{"formula": "4H-CSi", "case": "Hg substituting for Si, 4H polytype, charge 0, spin 1, on the hexagonal site of Si, about Cs symmetry, nucleus: Si with 4 C at 1.84 to 1.88 Å, 1.84 Å from the atom with the most spin", "xc": "DD-PBE0 on HSE06 geometries", "remark": "the isotropic part lacks core polarization", "A_iso(²⁹Si) [MHz]": 10.2, "A_dip(²⁹Si) (A∥ = A_iso + 2A_dip) [MHz]": 0.15}
{"formula": "diamond cubic Si", "sg": "Fd-3m", "case": "Au on Si's site next to interstitial Li, charge 0, spin 1, about C3v symmetry, nucleus: Si with 4 Si at 2.35 to 2.36 Å, 3.84 Å from the atom with the most spin, mean of 6 alike", "xc": "r²SCAN on HSE06 geometries", "remark": "the ground state is unsure; the isotropic part lacks core polarization", "A_iso(²⁹Si) [MHz]": -6.66, "A_dip(²⁹Si) (A∥ = A_iso + 2A_dip) [MHz]": -1.66}